DFT results

With LAK on r²SCAN geometries, we obtain for a Zn atom (with a share of the trapped electrons; neighbours O at 1.94, 2.02 and 2.04 Å; nearest metal Zn at 2.69 Å; 1.44 Å from the defect) at an O vacancy with one H 3.0 Å away (charge -1; as H on metal; the missing O was bonded to 1 In and 3 Zn; the metals nearest to the vacant site are Zn at 1.4 Å, Zn at 1.5 Å, In at 2.1 Å, Zn at 2.5 Å and Zn at 3.2 Å) in amorphous In-Zn oxide (In:Zn = 1:3) (remark: such values missed their lab check; a learned potential made the glass; it may ionize in a larger cell; metals trap two of the electrons, and in HSE06 such forms are almost never as stable as charge +1) a ⁶⁷Zn quadrupole coupling constant (C_Q) of -11.7 MHz and a ηQ of 0.10. With LAK on r²SCAN geometries, we obtain for a Zn atom (bonded to 4 O; 2.90 Å from the defect) at interstitial H (charge +1; as a hydroxyl; nearest metals Zn at 2.4 Å, Zn at 2.4 Å, Zn at 2.5 Å, Zn at 2.6 Å and Zn at 2.8 Å) in amorphous gallium-zinc oxide (1:5 Ga:Zn) (remark: such values missed their lab check; a learned potential made the glass; includes a lasting rearrangement of the glass) a ⁶⁷Zn quadrupole coupling constant (C_Q) of 16.7 MHz. Calculations on a Zn atom (bonded to 4 O and 1 H; to 4 O without the defect; 1.79 Å from the defect) at interstitial H (charge -1; as H on metal; nearest metals Zn at 1.6 Å, Zn at 1.8 Å, Ga at 2.8 Å, Zn at 2.9 Å and Zn at 2.9 Å) in amorphous Ga-Zn oxide (Ga:Zn = 1:1) with HSE06 on r²SCAN geometries (remark: such values missed their lab check; a learned potential made the glass; usually not the lowest form at this charge) yield a ⁶⁷Zn quadrupole coupling constant (C_Q) of 25.6 MHz. Calculations on a Zn atom (bonded to 4 O; 3.93 Å from the defect) at interstitial H (charge +1; as a hydroxyl; nearest metals In at 2.4 Å, Zn at 2.4 Å, In at 2.7 Å, Zn at 2.7 Å and In at 2.7 Å) in amorphous indium-zinc oxide (1:1 In:Zn) with LAK on r²SCAN geometries (remark: such values missed their lab check; a learned potential made the glass) yield a ⁶⁷Zn quadrupole coupling constant (C_Q) of 28.2 MHz.